rhombohedral Zn2TiSnO6 (space group R3) by HSE (remark: without LO-TO splitting) → maximum zone-center phonon frequency (no LO-TO splitting) 753 cm-1
rhombohedral LaAgO3 (space group R-3c), using the LaCuO3 cell parameters by SevenNet-l3i5 (machine-learned potential) (remark: without LO-TO splitting) → maximum zone-center phonon frequency (no LO-TO splitting) 748 cm-1
rhombohedral TlCu2InCl6 (space group R-3), at a pressure of 1 GPa by r²SCAN (remark: without LO-TO splitting) → maximum zone-center phonon frequency (no LO-TO splitting) 292 cm-1
orthorhombic ordered Nb3Mo0.5W1.5 (space group Amm2) by HSE (remark: without LO-TO splitting) → maximum zone-center phonon frequency (no LO-TO splitting) 252 cm-1